Simulation summary

DFT-PBEsol run on AgCuCdGeSe2S2 [C2] finished: bulk modulus = 66 GPa
PBE0 run on Ag2ScGaSe4 [I-4] finished: bulk modulus = 52 GPa
DFT-r2SCAN run on magnesium chromium bromide (MgCrBr6) [R-3] finished: bulk modulus = 31 GPa
DFT-PBEsol run on manganese tin germanide (Mn3SnGe2) [P6/mmm] finished: bulk modulus = 143 GPa
DFT-PBEsol run on zinc indium gallium sulfide (ZnInGaS4) [I-4] finished: bulk modulus = 43 GPa
SevenNet-0+D3(BJ) (machine-learned potential) run on SrLa2Se2F4 [I4/mmm] finished: bulk modulus = 64 GPa
DFT-PBEsol run on Sc-Ni compound ScNi [R-3m] finished: bulk modulus = 120 GPa
rev-vdW-DF2 run on InGeBiS [P3m1] finished: bulk modulus = 31 GPa
DFT-PBEsol run on rubidium gold bromide (Rb2AuBr) [R-3m] finished: bulk modulus = 12 GPa
MACE-MPA-0+D3(BJ) (machine-learned potential) run on indium gallium arsenide (InGa5As6) [P3m1] finished: bulk modulus = 69 GPa
SevenNet-0 (machine-learned potential) run on lanthanum indium oxide (La4In2O) [I4/mmm] finished: bulk modulus = 53 GPa
PET-OMAD-S (machine-learned potential) run on AlB2As2Sb [Imm2] finished: bulk modulus = 94 GPa
DFT-HSE06 run on La2AsSe [P4/mmm] finished: bulk modulus = 74 GPa
PET-MAD-S 1.6+D3(BJ) (machine-learned potential) run on Hf2PtSe2S2Te2 [Cm] finished: bulk modulus = 35 GPa
MACE-MPA-0 (machine-learned potential) run on cesium sodium phosphide (CsNa2P) [R3m] finished: bulk modulus = 17 GPa
DFT-r2SCAN run on LaPdSb [F-43m] finished: bulk modulus = 83 GPa